Relaxed structures from a DFT study of randomly placed Ta atoms on Rh sites in Rh (Fm-3m); 2.9 per 100 lattice sites

They can include metastable forms, forms that only their symmetry keeps from distorting, and reference structures, such as a clean host or a free molecule. Many lattices were held, and may come from another functional. Learned potentials proposed many of the starting structures, and made any amorphous part.

A periodic cell (202 Rh and 6 Ta atoms), relaxed in PBEsol with the lattice free:
208
Lattice="3.7851 -9.4612 9.4654 3.7838 -7.5737 -11.3627 13.2404 5.6756 0.0021" pbc="T T T"
Rh 5.715 -7.559 -9.473
Rh 11.368 -5.666 -9.463
Rh 9.469 -3.778 -9.461
Rh 13.239 -3.778 -9.468
Rh 17.02 -3.788 -9.452
Rh 15.137 -1.903 -9.465
Rh 7.557 -5.665 -9.434
Rh 5.66 -9.467 -7.565
Rh 9.466 -9.468 -7.565
Rh 3.769 -7.576 -7.559
Rh 7.572 -7.578 -7.566
Rh 11.368 -7.575 -7.555
Rh 5.696 -5.679 -7.587
Rh 9.466 -5.679 -7.57
Rh 13.239 -5.683 -7.572
Rh 17.027 -5.696 -7.571
Rh 7.571 -3.764 -7.553
Rh 11.353 -3.783 -7.574
Rh 15.135 -3.807 -7.584
Rh 13.241 -1.894 -7.571
Rh 15.128 -0.007 -7.569
Rh 5.694 -11.367 -5.66
Rh 9.457 -11.36 -5.681
Rh 7.569 -9.464 -5.685
Rh 11.376 -9.464 -5.66
Rh 5.674 -7.58 -5.683
Rh 9.46 -7.576 -5.68
Rh 13.245 -7.572 -5.676
Rh 17.024 -7.572 -5.684
Rh 3.791 -5.699 -5.71
Rh 7.564 -5.662 -5.662
Rh 11.331 -5.684 -5.662
Rh 15.133 -5.68 -5.678
Rh 5.671 -3.788 -5.683
Rh 9.465 -3.79 -5.684
Rh 13.241 -3.791 -5.686
Rh 17.007 -3.794 -5.651
Rh 7.59 -1.907 -5.721
Rh 11.347 -1.895 -5.68
Rh 15.13 -1.878 -5.66
Rh 13.232 -0.001 -5.681
Rh 9.459 -13.242 -3.791
Rh 7.569 -11.356 -3.794
Rh 15.14 -11.358 -3.787
Rh 11.335 -11.338 -3.784
Rh 5.695 -9.487 -3.789
Rh 9.463 -9.466 -3.792
Rh 13.243 -9.469 -3.784
Rh 17.026 -9.464 -3.786
Rh 3.791 -7.57 -3.783
Rh 7.571 -7.58 -3.795
Rh 11.354 -7.575 -3.781
Rh 15.13 -7.575 -3.794
Rh 18.911 -7.578 -3.782
Rh 5.678 -5.683 -3.791
Rh 9.461 -5.686 -3.786
Rh 13.242 -5.681 -3.792
Rh 17.025 -5.688 -3.786
Rh 3.797 -3.798 -3.814
Rh 7.566 -3.786 -3.789
Rh 11.332 -3.813 -3.79
Rh 15.133 -3.787 -3.788
Rh 5.705 -1.878 -3.796
Rh 9.458 -1.898 -3.792
Rh 13.238 -1.905 -3.795
Rh 7.585 0.003 -3.82
Rh 11.348 -0.007 -3.785
Ta 15.122 -0.011 -3.795
Rh 13.228 1.889 -3.787
Ta 3.78 -1.988 -1.963
Rh 9.435 -15.117 -1.896
Rh 7.543 -13.214 -1.892
Rh 11.352 -13.241 -1.895
Rh 15.161 -13.21 -1.898
Rh 5.671 -11.355 -1.891
Rh 9.456 -11.358 -1.895
Rh 13.241 -11.357 -1.896
Rh 17.037 -11.348 -1.896
Rh 7.572 -9.467 -1.894
Rh 11.349 -9.46 -1.887
Rh 15.131 -9.463 -1.9
Rh 18.919 -9.466 -1.886
Rh 5.682 -7.576 -1.895
Rh 9.463 -7.578 -1.894
Rh 13.242 -7.57 -1.894
Rh 17.022 -7.576 -1.891
Rh 3.787 -5.702 -1.912
Rh 7.589 -5.711 -1.899
Rh 11.353 -5.683 -1.894
Rh 15.133 -5.678 -1.897
Rh 1.884 -3.792 -1.892
Rh 5.691 -3.794 -1.892
Rh 9.452 -3.79 -1.892
Rh 13.249 -3.797 -1.898
Rh 17.029 -3.79 -1.895
Rh 7.579 -1.89 -1.908
Rh 11.361 -1.944 -1.912
Rh 15.124 -1.895 -1.893
Rh 5.658 -0.019 -1.902
Rh 9.456 -0.009 -1.893
Rh 13.207 -0.031 -1.893
Rh 11.346 1.888 -1.893
Rh 13.225 3.789 -1.908
Rh 7.552 -15.123 0.004
Rh 9.453 -13.236 0.002
Rh 11.351 -11.359 -0.001
Rh 7.566 -11.349 0.003
Rh 15.118 -11.312 0.017
Rh 5.675 -9.46 -0.01
Rh 9.462 -9.468 0
Rh 13.234 -9.457 -0.004
Rh 17.029 -9.464 0.004
Rh 3.788 -7.566 -0.006
Rh 7.576 -7.583 -0.003
Rh 11.352 -7.57 -0.002
Rh 15.131 -7.569 -0.008
Rh 18.911 -7.57 0.012
Rh 5.701 -5.685 0.016
Rh 9.466 -5.68 -0.005
Rh 13.245 -5.681 -0.001
Rh 17.027 -5.684 -0.007
Rh 3.777 -3.804 -0.005
Rh 7.577 -3.803 0
Rh 11.35 -3.79 -0.002
Rh 15.136 -3.81 0.011
Rh 1.931 -1.862 0.016
Rh 5.636 -1.886 0
Rh 9.441 -1.9 0.001
Rh 13.238 -1.908 0
Rh 0.013 0 0.002
Rh 7.552 -0.008 0.007
Rh 11.32 -0.016 0.022
Rh 15.122 -0.012 -0.004
Ta 3.791 0.177 0.001
Rh 5.705 1.929 0.024
Rh 9.452 1.896 0.002
Rh 13.221 1.871 -0.004
Rh 11.363 3.788 -0.003
Rh 7.568 -13.247 1.896
Rh 9.453 -11.355 1.896
Rh 13.246 -11.352 1.89
Rh 5.672 -11.329 1.875
Rh 7.572 -9.459 1.892
Rh 11.349 -9.455 1.892
Rh 15.111 -9.455 1.875
Rh 5.677 -7.574 1.887
Rh 9.468 -7.569 1.892
Rh 13.238 -7.564 1.892
Rh 17.024 -7.573 1.888
Rh 3.776 -5.701 1.906
Rh 7.59 -5.702 1.886
Rh 11.354 -5.677 1.893
Rh 15.134 -5.68 1.887
Rh 1.874 -3.792 1.882
Rh 5.681 -3.798 1.891
Rh 9.461 -3.785 1.892
Rh 13.243 -3.787 1.895
Rh 17.024 -3.783 1.887
Rh 7.554 -1.932 1.926
Rh 11.342 -1.897 1.892
Rh 15.148 -1.918 1.886
Rh 5.663 -0.009 1.896
Rh 9.445 -0.007 1.898
Rh 13.218 -0.032 1.89
Ta 11.358 1.895 1.913
Ta 3.78 -1.979 1.965
Rh 7.568 -11.349 3.783
Rh 5.675 -9.467 3.783
Rh 9.463 -9.458 3.782
Rh 13.254 -9.456 3.78
Rh 3.788 -7.567 3.786
Rh 7.552 -7.555 3.752
Rh 11.353 -7.566 3.787
Rh 15.148 -7.568 3.758
Rh 18.914 -7.576 3.777
Rh 5.673 -5.679 3.788
Rh 9.466 -5.675 3.782
Rh 13.243 -5.678 3.788
Rh 17.006 -5.681 3.758
Rh 3.774 -3.799 3.796
Rh 7.57 -3.793 3.792
Rh 11.352 -3.765 3.769
Rh 15.127 -3.787 3.786
Rh 9.455 -1.896 3.795
Rh 13.239 -1.892 3.787
Rh 11.345 -0.004 3.795
Rh 15.129 -0.01 3.793
Rh 5.662 -11.36 5.669
Rh 7.57 -9.466 5.673
Rh 5.687 -7.57 5.676
Rh 9.461 -7.567 5.67
Rh 13.251 -7.569 5.678
Rh 3.789 -5.704 5.703
Rh 7.569 -5.651 5.653
Rh 11.354 -5.678 5.68
Rh 15.12 -5.651 5.683
Rh 9.463 -3.788 5.682
Rh 13.242 -3.785 5.679
Rh 17.014 -3.779 5.652
Rh 11.351 -1.917 5.698
Rh 15.127 -1.886 5.674
Rh 5.696 -9.47 7.577
Rh 7.577 -7.557 7.56
Ta 11.354 -7.56 7.559
Rh 3.776 -7.55 7.578
Rh 9.462 -5.666 7.57
Rh 13.245 -5.673 7.572
Rh 15.163 -3.739 7.558

A periodic cell (202 Rh and 6 Ta atoms), relaxed in PBEsol with the lattice free:
208
Lattice="3.7858 -7.5676 -11.3574 -11.3513 3.7894 -7.5732 7.5663 11.3564 -3.7907" pbc="T T T"
Rh -1.912 3.812 -20.825
Rh -0.002 5.687 -20.821
Rh -5.697 -1.866 -18.932
Rh -3.78 0.006 -18.927
Rh -1.906 1.903 -18.915
Rh -3.786 3.789 -18.93
Rh 0.002 3.788 -18.937
Rh -1.889 5.68 -18.937
Rh 1.871 5.7 -18.893
Rh -0.006 7.581 -18.932
Rh -1.918 7.578 -17.063
Rh -5.681 -3.779 -17.035
Rh -7.572 -1.889 -17.038
Rh -3.788 -1.889 -17.03
Rh -5.677 0.006 -17.036
Rh -1.915 0.002 -17.006
Rh -3.781 1.897 -17.039
Rh -0.004 1.897 -17.045
Rh 3.792 1.896 -17.034
Rh -1.887 3.79 -17.045
Rh 1.893 3.786 -17.037
Rh 5.671 3.788 -17.04
Rh -3.791 5.682 -17.048
Rh -0.005 5.681 -17.043
Rh 3.79 5.687 -17.04
Rh 1.89 7.574 -17.043
Rh -0.01 9.471 -17.048
Rh -3.782 -3.795 -15.155
Rh -7.589 0.007 -15.173
Rh 0.027 0.005 -15.168
Rh -5.675 1.902 -15.159
Rh -3.79 3.812 -15.176
Rh -1.892 5.663 -15.175
Rh 1.891 5.685 -15.15
Rh -3.784 7.575 -15.153
Rh -0.022 7.556 -15.154
Rh 1.893 9.45 -15.207
Rh -1.893 9.47 -15.152
Rh 0.002 -3.775 -15.136
Rh -5.679 -1.889 -15.147
Rh -1.892 -1.868 -15.118
Rh 1.898 -1.891 -15.146
Rh -3.789 0.006 -15.145
Rh 3.787 0 -15.144
Rh -1.89 1.896 -15.147
Rh 1.895 1.902 -15.148
Rh 5.679 1.898 -15.144
Rh 0.001 3.787 -15.147
Rh 3.789 3.789 -15.147
Rh 7.57 3.789 -15.146
Rh 5.68 5.68 -15.147
Rh 3.784 7.581 -15.147
Rh -1.871 -3.781 -13.275
Rh 1.898 -3.777 -13.251
Rh -3.781 -1.885 -13.257
Rh 0.01 -1.89 -13.25
Rh -9.455 0.008 -13.251
Rh -5.673 0.028 -13.28
Rh -1.889 0.003 -13.252
Rh 1.892 0.004 -13.256
Rh 5.68 0.003 -13.252
Rh -7.55 1.885 -13.259
Rh -3.785 1.899 -13.254
Rh 0.008 1.902 -13.255
Rh 3.788 1.898 -13.256
Rh -5.678 3.792 -13.257
Rh -1.911 3.762 -13.28
Rh 1.896 3.794 -13.258
Rh 5.702 3.767 -13.253
Rh -3.78 5.68 -13.258
Rh -0.001 5.68 -13.254
Rh 3.794 5.684 -13.263
Rh 7.563 5.679 -13.256
Rh -5.692 7.574 -13.272
Rh -1.891 7.57 -13.259
Ta 1.896 7.57 -13.262
Rh 5.67 7.57 -13.258
Rh -3.799 9.465 -13.264
Rh 0.001 9.475 -13.283
Rh -1.908 11.391 -13.273
Rh -0.017 -5.677 -13.23
Rh 3.791 -1.869 -13.233
Rh 7.566 1.894 -13.244
Rh 9.456 3.791 -13.249
Rh 1.893 -5.677 -11.361
Rh 0.021 -3.802 -11.358
Rh 3.787 -3.78 -11.36
Rh -1.889 -1.89 -11.358
Rh 1.894 -1.891 -11.361
Rh 5.682 -1.89 -11.357
Rh -7.568 0.007 -11.372
Ta -3.777 0.002 -11.366
Rh 0.004 0.006 -11.36
Rh 3.786 0 -11.365
Rh -9.47 1.926 -11.4
Rh -5.681 1.89 -11.357
Rh -1.869 1.899 -11.381
Rh 1.896 1.897 -11.36
Rh 5.673 1.895 -11.364
Rh -7.589 3.812 -11.366
Rh -3.789 3.788 -11.365
Rh 0.027 3.807 -11.357
Rh 3.792 3.788 -11.369
Rh 7.568 3.785 -11.357
Rh -5.693 5.684 -11.385
Rh -1.896 5.671 -11.365
Rh 1.908 5.66 -11.363
Rh 5.679 5.677 -11.363
Rh 9.45 5.686 -11.366
Rh -3.752 7.585 -11.355
Rh 7.56 7.578 -11.368
Rh -5.665 9.466 -11.353
Ta -1.908 9.546 -11.447
Rh 1.879 9.469 -11.364
Rh -3.797 11.371 -11.359
Rh -1.896 13.254 -11.356
Rh -0.025 7.575 -11.349
Rh 3.779 7.556 -11.343
Rh -0.009 11.37 -11.343
Rh 1.895 -3.784 -9.468
Rh -3.77 -1.891 -9.455
Rh 0 -1.912 -9.492
Rh 3.781 -1.885 -9.468
Rh -5.691 -0.015 -9.469
Rh -1.869 0.019 -9.469
Rh 1.89 0.002 -9.47
Rh 5.671 0.001 -9.469
Rh -7.578 1.9 -9.477
Rh -3.784 1.911 -9.493
Rh -0.002 1.9 -9.463
Rh 3.807 1.885 -9.491
Rh -9.461 3.791 -9.463
Rh -5.698 3.767 -9.464
Rh -1.889 3.798 -9.468
Rh 5.675 3.786 -9.475
Rh -3.797 5.669 -9.467
Rh 0.02 5.694 -9.484
Rh 3.782 5.674 -9.467
Rh 7.565 5.683 -9.467
Rh -5.667 7.573 -9.471
Rh 1.888 7.581 -9.471
Rh 5.695 7.58 -9.451
Rh 3.756 9.448 -9.47
Rh -7.561 9.466 -9.465
Rh -3.763 9.463 -9.477
Rh -0.029 9.456 -9.468
Rh -1.895 11.359 -9.462
Rh -0.002 13.254 -9.459
Rh 1.922 3.742 -9.445
Rh -7.546 5.686 -9.444
Ta -1.904 7.491 -9.377
Rh 1.907 11.385 -9.445
Rh -1.869 -1.909 -7.573
Rh 1.893 -1.888 -7.58
Rh -3.782 -0.001 -7.581
Rh 0.015 0.001 -7.554
Rh 3.787 -0.001 -7.576
Ta -5.662 1.904 -7.568
Rh -1.895 1.901 -7.57
Rh 1.898 1.892 -7.573
Rh 5.672 1.895 -7.577
Rh -7.574 3.785 -7.568
Rh -3.785 3.804 -7.554
Rh 0 3.785 -7.572
Rh 3.787 3.787 -7.573
Rh -5.682 5.677 -7.573
Rh -1.868 5.686 -7.553
Rh 1.895 5.675 -7.574
Rh 5.654 5.676 -7.6
Rh -3.797 7.573 -7.57
Rh 0.011 7.567 -7.561
Rh 3.784 7.569 -7.577
Rh 7.561 7.581 -7.582
Rh -1.892 9.47 -7.572
Rh 5.674 9.47 -7.574
Rh -0.005 11.356 -7.572
Rh 3.79 11.356 -7.57
Rh 1.903 9.441 -7.537
Rh 0.002 -1.886 -5.681
Rh -1.896 -0.002 -5.681
Rh 1.891 0.008 -5.689
Rh -3.773 1.896 -5.677
Ta -0.001 1.898 -5.677
Rh 3.78 1.898 -5.687
Rh -5.673 3.793 -5.677
Rh 1.894 3.791 -5.68
Rh -3.809 5.699 -5.676
Rh 0.009 5.669 -5.668
Rh 3.812 5.697 -5.676
Rh -1.889 7.572 -5.679
Rh 1.92 7.564 -5.651
Rh 5.674 7.572 -5.681
Rh 3.788 9.469 -5.682
Rh 7.562 9.455 -5.667
Rh 5.678 11.359 -5.685
Rh -1.897 3.766 -5.643
Rh -0.001 0.006 -3.784
Rh -5.67 1.891 -3.787
Rh -1.872 1.893 -3.756
Rh 1.898 1.896 -3.783
Rh 0.012 3.786 -3.778
Rh 3.79 3.789 -3.784
Rh 1.899 5.68 -3.785
Rh 3.791 7.573 -3.783
Rh 5.651 9.489 -3.787
Rh 0.003 1.897 -1.892
Rh 1.898 3.79 -1.889
Rh -0.003 0 0

A periodic cell (202 Rh and 6 Ta atoms), relaxed in PBEsol with the lattice free:
208
Lattice="-0.0013 7.5657 11.3555 -0.0011 -11.3486 7.5702 15.1459 0.0002 -0.0018" pbc="T T T"
Rh 11.348 -0.002 0.001
Ta 3.866 -1.896 1.814
Rh 0 -1.894 1.885
Rh 7.576 -1.89 1.896
Rh 11.356 -1.894 1.893
Rh 1.898 -0.015 1.894
Rh 5.693 0.006 1.895
Rh 9.463 -0.004 1.892
Rh 13.248 0.002 1.887
Rh 5.718 -5.668 3.784
Rh 13.206 -5.678 3.79
Rh 3.785 -3.766 3.783
Rh 7.576 -3.784 3.788
Rh 11.356 -3.783 3.784
Rh 15.138 -3.809 3.787
Rh 5.681 -1.89 3.79
Rh 9.467 -1.889 3.788
Ta 13.26 -1.895 3.78
Rh 3.777 -0.021 3.777
Rh 7.578 0.004 3.786
Rh 11.359 0.002 3.787
Rh 15.137 0.026 3.786
Rh 1.917 1.904 3.785
Rh 5.719 1.886 3.786
Rh 9.449 1.911 3.782
Rh 13.203 1.896 3.785
Ta 1.8 -1.891 3.87
Rh 1.907 -7.564 5.701
Rh 5.686 -7.566 5.675
Rh 9.443 -7.57 5.698
Rh 13.248 -7.565 5.677
Rh 3.793 -5.685 5.706
Rh 7.572 -5.668 5.682
Rh 11.35 -5.673 5.683
Rh 15.144 -5.67 5.686
Rh 1.897 -3.802 5.688
Rh 5.681 -3.775 5.679
Rh 9.469 -3.783 5.675
Rh 13.242 -3.761 5.709
Rh 3.791 -1.89 5.678
Rh 7.596 -1.89 5.694
Rh 11.352 -1.889 5.678
Rh 15.132 -1.889 5.7
Rh 1.895 0.018 5.686
Rh 5.681 -0.004 5.679
Rh 9.468 0.004 5.678
Rh 13.243 0.005 5.686
Rh 3.793 1.907 5.697
Rh 7.573 1.887 5.681
Rh 11.352 1.891 5.684
Rh 15.142 1.895 5.681
Rh 1.892 3.783 5.681
Rh 13.248 3.782 5.677
Rh 1.891 -9.47 7.534
Rh 5.699 -5.674 7.55
Rh 3.794 -11.335 7.562
Rh 5.701 -9.456 7.591
Rh 9.466 -9.46 7.568
Rh 13.231 -9.439 7.567
Rh -0.001 -7.567 7.567
Rh 3.795 -7.572 7.573
Rh 7.575 -7.563 7.568
Rh 11.344 -7.566 7.565
Rh 1.89 -5.672 7.62
Rh 9.464 -5.671 7.573
Rh 13.231 -5.696 7.564
Rh 3.794 -3.787 7.574
Rh 7.577 -3.788 7.573
Rh 11.345 -3.785 7.573
Rh 15.143 -3.782 7.578
Rh 1.918 -1.874 7.572
Rh 5.7 -1.896 7.586
Rh 9.446 -1.893 7.591
Rh 13.223 -1.891 7.604
Rh 3.799 0.003 7.565
Rh 7.574 0.005 7.567
Rh 11.352 0.004 7.572
Rh 15.135 0.004 7.577
Rh 1.886 1.896 7.606
Rh 5.685 1.895 7.561
Rh 9.465 1.897 7.565
Rh 13.253 1.915 7.584
Rh -0.002 3.792 7.568
Rh 3.794 3.79 7.574
Rh 7.579 3.78 7.565
Rh 11.347 3.783 7.566
Rh 13.247 -3.808 9.44
Rh 1.913 -0.003 9.445
Rh 9.444 0.007 9.442
Rh 3.803 1.872 9.439
Rh 13.243 3.796 9.448
Rh 7.604 5.676 9.439
Rh 15.122 5.68 9.443
Rh 3.789 -9.463 9.457
Rh 11.349 -9.459 9.454
Rh 7.597 -9.435 9.456
Rh 15.125 -9.446 9.455
Rh 1.894 -7.576 9.464
Rh 5.682 -7.568 9.459
Rh 9.464 -7.561 9.46
Rh 13.248 -7.568 9.464
Rh 3.797 -5.678 9.47
Rh 7.566 -5.676 9.466
Rh 11.355 -5.683 9.466
Rh 15.142 -5.682 9.466
Rh 1.893 -3.783 9.468
Rh 5.682 -3.79 9.464
Rh 9.463 -3.79 9.471
Rh 3.795 -1.896 9.462
Rh 7.574 -1.895 9.458
Rh 11.342 -1.894 9.458
Rh 15.142 -1.895 9.456
Rh 5.688 0.005 9.458
Rh 13.244 0.002 9.455
Rh 7.572 1.897 9.462
Rh 11.351 1.892 9.459
Rh 15.139 1.898 9.463
Rh 1.89 3.782 9.462
Rh 5.689 3.777 9.461
Rh 9.467 3.773 9.462
Rh 3.788 5.674 9.457
Rh 11.345 5.676 9.469
Rh 1.893 -1.894 11.347
Rh 5.717 -1.874 11.331
Rh 9.466 -1.898 11.348
Rh 13.212 -1.875 11.335
Rh -0.003 -0.009 11.343
Rh 1.891 1.894 11.316
Rh 13.248 1.873 11.332
Rh 3.797 3.767 11.342
Rh 7.573 3.78 11.349
Rh 1.913 5.661 11.344
Rh 5.691 5.677 11.34
Rh 9.442 5.675 11.328
Rh 13.231 5.671 11.333
Rh 3.79 -7.58 11.358
Rh 7.569 -7.566 11.36
Rh 11.356 -7.566 11.358
Rh 15.141 -7.579 11.357
Ta 1.894 -5.689 11.351
Rh 5.676 -5.682 11.359
Rh 9.463 -5.683 11.352
Rh 13.252 -5.67 11.357
Rh 3.796 -3.781 11.356
Rh 7.568 -3.783 11.355
Rh 11.357 -3.786 11.355
Rh 15.138 -3.784 11.353
Rh 3.788 -0.001 11.352
Rh 7.582 0 11.351
Rh 11.348 0.002 11.35
Rh 5.682 1.886 11.356
Rh 9.467 1.89 11.352
Rh 11.351 3.781 11.356
Rh 15.142 3.785 11.354
Rh -0.002 7.558 11.356
Rh 9.465 -7.563 13.247
Rh 3.794 -5.677 13.249
Rh 7.571 -5.671 13.242
Rh 11.354 -5.668 13.248
Rh 15.141 -5.673 13.247
Rh 1.907 -3.8 13.246
Rh 5.682 -3.781 13.246
Rh 9.446 -3.8 13.243
Rh 13.246 -3.784 13.246
Rh 3.789 -1.889 13.243
Rh 7.574 -1.892 13.249
Rh 11.352 -1.89 13.248
Rh 15.141 -1.901 13.227
Rh 1.885 0.006 13.243
Rh 5.681 0.003 13.242
Rh 9.468 -0.006 13.244
Ta 13.255 0.012 13.243
Rh 3.783 1.896 13.247
Rh 7.602 1.87 13.237
Rh 11.349 1.892 13.239
Rh 15.13 1.879 13.24
Rh 5.688 3.771 13.245
Rh 9.442 3.803 13.246
Rh 13.248 3.778 13.239
Rh 5.684 -7.558 13.251
Rh 1.918 3.822 13.255
Rh 1.891 -5.672 15.148
Rh 9.471 -5.671 15.138
Rh 3.793 -3.783 15.14
Rh 7.57 -3.78 15.136
Rh 11.356 -3.775 15.136
Rh 15.139 -3.781 15.133
Ta 1.889 -1.881 15.141
Rh 5.676 -1.885 15.131
Rh 9.463 -1.886 15.139
Rh 13.257 -1.894 15.132
Rh 3.786 0.016 15.134
Rh 7.573 0 15.14
Rh 11.353 0 15.141
Rh 1.916 1.879 15.14
Rh 9.447 1.871 15.15
Rh 5.72 -5.689 15.168
Rh 13.207 -5.686 15.155
Rh 15.143 0.023 15.156
Rh 1.892 -3.778 17.025
Rh 5.684 -3.778 17.028
Rh 9.466 -3.77 17.024
Rh 3.795 -1.873 17.002
Rh 7.563 -1.896 17.03
Rh 11.356 -1.889 17.027
Rh 15.142 -1.893 17.031
Rh 13.244 -3.791 17.054
Rh 7.576 -3.781 18.921
